Mg₂Zn₂S₃Se [P3m1, no. 156] by AM05+U => electron effective mass 0.21 m_0
InAl4P5 [R3m], -3% uniaxial strain along [0001] by SCAN (remark: doubtful: the differences between the cells may be largely numerical noise or rounding) => electron effective mass 0.34 m_0
In₂GaAlO₆ [R3, no. 146] by mBJ => electron effective mass 0.33 m_0
Li₂GaAlO₄ [P3̄m1, no. 164] by GGA-PBEsol => electron effective mass 0.39 m_0
Al2AsSb [P3m1], +2% uniaxial strain along [0001], other dimensions held by PBE+D3(BJ) => electron effective mass 0.10 m_0
ZrSiC2 [P63mc] by LDA => electron effective mass 0.46 m_0
Zn₃P₂O₈ [C2/c, no. 15] by GGA-PBE => electron effective mass 0.44 m_0
GaAlN₂ [P3m1, no. 156] by vdW-DF2 => electron effective mass 0.25 m_0